adsorbate-free W(110), surface W atom (bonded to 10 W, and to O of the adsorbate; level with the adsorbate-free surface's top heavy atom; one of 2 alike) beside reacted MoOCl4 (split into Cl2Mo (on W), O (on W) and 2 × Cl (on W)), at a coverage of 0.88/nm²
functional: r²SCAN ΔSCF on r²SCAN+rVV10 geometries
remark: its lab check passed, but had no case like this; other products may be lower
E_B(W 4f7/2) (E_F = 0, calibrated to one experimental line): 31.43 eV
XPS chemical shift of W 4f7/2 from the substrate component: 0.04 eV
initial-state contribution to the W 4f7/2 core-level shift relative to the substrate peak: 0.20 eV
final-state (screening) contribution to the W 4f7/2 binding energy shift from the substrate line: -0.16 eV

a-SiO2 between two W(110) contacts (1.8 extra O/nm²), W atom (bonded to 1 O at 2.31 Å and 8 W at 2.65 to 3.18 Å; in the electrode's outer plane) in a stack
functional: LAK ΔSCF on r²SCAN geometries
remark: atoms' shifts narrowly missed their lab check; one small model of the interface; the stack has a lower, rebuilt form
E_B(W 4f7/2) relative to E_F, calibrated to one measured peak: 31.08 eV
W 4f BE shift vs. the electrode-interior average: -0.09 eV

W(001)/o-Hf0.5Zr0.5O2/W(001) capacitor, W atom (bonded to 1 O at 2.04 Å and 8 W at 2.60 to 3.27 Å; in the electrode's outer plane that the polarization points towards) in a stack
functional: PBEsol ΔSCF on r²SCAN geometries
remark: atoms' shifts narrowly missed their lab check; one small model of the interface
E_B(W 4f7/2) relative to E_F, calibrated to one measured peak: 31.28 eV
W 4f BE shift vs. the electrode-interior average: 0.24 eV
initial-state shift ΔE_B of the W 4f level relative to its mean in the interior of the electrode: 0.46 eV
final-state (screening) contribution to the W 4f binding-energy shift, referenced to the electrode-interior average: -0.22 eV

clean NiSi(010) (Pnma setting, b the shortest axis), W atom (in Cl4W; bonded to 4 Cl, and to Si and 2 Ni of the surface) of reacted WCl6 (split into Cl4W (on Ni and Si) and 2 × Cl (on Si)), at a coverage of 0.89/nm²
functional: RPBE ΔSCF on r²SCAN+rVV10 geometries
remark: its lab check passed, but had no case like this; the thin slab distorts; the surface is metastable, as it has a lower form; its calibration, in a metal, may not carry over; other products may be lower; less sure for a transition metal in a compound
E_B(W 4f7/2) (E_F = 0, calibrated to one experimental line): 32.21 eV

amorphous HfO2 on monolayer WS2, mean line of the regular W atoms inside the monolayer WS2 in a stack
functional: HSE06 ΔSCF on HSE06+D3(BJ) geometries
remark: one small model of the interface
core-level W 4f7/2 binding energy (from the valence band maximum of monolayer WS2, calibrated to one measured line): 31.69 eV

bare alpha-Al2O3 (0001), W atom (bonded to 6 C) of intact adsorbed W(CO)6, at a coverage of 0.73/nm²
functional: HSE06 ΔSCF on r²SCAN+rVV10 geometries
remark: its lab check passed, but had no case like this; its calibration, in a metal, may not carry over; less sure, as electrons probably drifted into a level that the hole pulls down; less sure for a transition metal in a compound
E_B(W 4f7/2) (adsorbate-free surface E_vac = 0, calibrated to one experimental line): 39.06 eV

bare WC(0001), ending in W, surface W atom (bonded to 3 C; level with the surface's top heavy atom; one of 12 alike)
functional: RPBE ΔSCF on r²SCAN+rVV10 geometries
remark: its lab check passed, but had no case like this; the slab is probably too thin, so it may be 0.4 eV off; its calibration, in a metal, may not carry over
E_B(W 4f7/2) (E_F = 0, calibrated to one experimental line): 31.34 eV

hydroxylated wurtzite ZnO(0001) (5.6 bridging OH/nm²), W atom (in F5W; bonded to 5 F, and to 2 O of the surface) of the adsorbed product of the step O-H* + WF6 → O-WF5* + HF, at a coverage of 0.92/nm²
functional: r²SCAN ΔSCF on r²SCAN+rVV10 geometries
remark: its lab check passed, but had no case like this; the slab has an unscreened polarization field; the slab's own field lowers the top's lines by roughly 0.2 eV against the substrate's; its calibration, in a metal, may not carry over; the product may have lower forms; less sure, as electrons probably drifted into a level that the hole pulls down; functionals disagree widely; less sure for a transition metal in a compound
E_B(W 4f7/2) (adsorbate-free surface E_vac = 0, calibrated to one experimental line): 39.30 eV

W(110)–monoclinic HfO2(010)–W(110) junction with O added at an areal density of 5.6 nm⁻², W atom (bonded to 2 O at 2.06 to 2.43 Å and 8 W at 2.60 to 3.27 Å; in the electrode's outer plane) in a stack
functional: PBEsol ΔSCF on r²SCAN geometries
remark: atoms' shifts narrowly missed their lab check; one small model of the interface
E_B(W 4f7/2) relative to E_F, calibrated to one measured peak: 31.12 eV
W 4f BE shift vs. the electrode-interior average: -0.02 eV
initial-state shift ΔE_B of the W 4f level relative to its mean in the interior of the electrode: 0.11 eV
final-state (screening) contribution to the W 4f binding-energy shift, referenced to the electrode-interior average: -0.13 eV

a-Al2O3 between two W(110) contacts (6.2 extra O/nm²), W atom (bonded to 13 W at 2.71 to 3.23 Å and 1 Al at 2.73 Å; bonded to the added Al; 2.2 Å into the electrode from the electrode's outer plane) at Al on W's site (in the electrode's outer plane) in a stack
functional: LAK ΔSCF on r²SCAN geometries
remark: atoms' shifts narrowly missed their lab check; one small model of the interface; the stack has a lower, rebuilt form; includes a wider rearrangement of the stack
E_B(W 4f7/2) relative to E_F, calibrated to one measured peak: 31.07 eV
W 4f core-level shift (CLS) referenced to the mean binding energy within the electrode in the absence of the defect: -0.13 eV

adsorbate-free Co(0001), W atom (in C5O5W; bonded to 5 C, and to 3 Co of the surface) of reacted W(CO)6 (split into C5O5W (on Co) and CO (on Co)), at a coverage of 1.19/nm²
functional: PBEsol ΔSCF on r²SCAN+rVV10 geometries
remark: its lab check passed, but had no case like this; its calibration, in a metal, may not carry over; other products may be lower; less sure for a transition metal in a compound
E_B(W 4f7/2) (E_F = 0, calibrated to one experimental line): 30.95 eV

bare NiAl(110), W atom (bonded to 5 Cl, and to Ni of the surface) of intact adsorbed WCl5, coverage 1.08 per nm²
functional: RPBE ΔSCF on r²SCAN+rVV10 geometries
remark: its lab check passed, but had no case like this; its calibration, in a metal, may not carry over; about the mean of a spin-split line; less sure for a transition metal in a compound
E_B(W 4f7/2) (E_F = 0, calibrated to one experimental line): 31.87 eV

Ru(0001)-p(2×2)-O (θ = 1/4, hcp sites), W atom (bonded to 6 C, and to 3 Ru of the surface) of intact adsorbed W(CO)6, at a coverage of 0.99/nm²
functional: PBEsol ΔSCF on r²SCAN+rVV10 geometries
remark: its lab check passed, but had no case like this; its calibration, in a metal, may not carry over; at best metastable, as a reacted form is lower; less sure for a transition metal in a compound
E_B(W 4f7/2) (E_F = 0, calibrated to one experimental line): 31.33 eV

gaseous tetrachlorooxotungsten (WOCl4), W atom (bonded to O and 4 Cl), isolated-molecule calculation
functional: HSE06 ΔSCF on r²SCAN+rVV10 geometries
remark: its lab check passed, but lacked some of these elements; its calibration, in a metal, may not carry over; functionals disagree widely; less sure for a transition metal in a compound
tungsten 4f7/2 ionisation energy referred to the vacuum level and calibrated against one measured line: 43.46 eV

clean (001)-oriented C54 TiSi2 surface, W atom (in F4W; bonded to 4 F, and to 2 Si of the surface) of reacted WF6 (split into F4W (on Si and Ti), F (on Si and Ti) and F (on Ti)), at a coverage of 0.64/nm²
functional: PBEsol ΔSCF on r²SCAN+rVV10 geometries
remark: its lab check passed, but had no case like this; the thin slab distorts; the surface is metastable, as it has a lower form; its calibration, in a metal, may not carry over; other products may be lower; less sure for a transition metal in a compound
E_B(W 4f7/2) (E_F = 0, calibrated to one experimental line): 32.77 eV

clean RuAl(110), W atom (in C4O4W; bonded to 4 C, and to 2 Ru and Al of the surface) of reacted W(CO)6 (split into C4O4W (on Al and Ru) and 2 × CO (on Ru)), at a coverage of 1.00/nm²
functional: r²SCAN ΔSCF on r²SCAN+rVV10 geometries
remark: its lab check passed, but had no case like this; its calibration, in a metal, may not carry over; other products may be lower; less sure for a transition metal in a compound
E_B(W 4f7/2) (E_F = 0, calibrated to one experimental line): 30.86 eV

bare Mo(110), W atom (in F3W; bonded to 3 F, and to 2 Mo of the surface) of the adsorbed product of the step WF4* → WF3* + F* (earlier: WF6 dissociates at its bond to F, then the fragment gives F to the face), coverage 0.89 per nm²
functional: r²SCAN ΔSCF on r²SCAN+rVV10 geometries
remark: its lab check passed, but had no case like this; its calibration, in a metal, may not carry over; the product may have lower forms; less sure for a transition metal in a compound
E_B(W 4f7/2) (E_F = 0, calibrated to one experimental line): 31.97 eV

gaseous tungsten hexafluoride (WF6), W atom (bonded to 6 F), isolated molecule
functional: r²SCAN ΔSCF on r²SCAN+rVV10 geometries
remark: its lab check passed, but lacked some of these elements; its calibration, in a metal, may not carry over; functionals disagree widely; less sure for a transition metal in a compound
tungsten 4f7/2 ionisation energy referred to the vacuum level and calibrated against one measured line: 45.87 eV